According to r2SCAN+rVV10, Cs2TaS3 (C2/m) has a magnetic moment per atom of 0.0 μB/atom.
According to HSE06, ErS2 (P21/c) (remark: 4f levels left out) has a calculated band gap of 1.0 eV.
According to PBE, LiBH4 (lithium tetrahydroborate) (R3m) has a magnetic moment per atom of 0.0 μB/atom.
At the r2SCAN+D4 level, C7H12N2Cl2 (C2/m) shows a magnetic moment per atom of 0.0 μB/atom.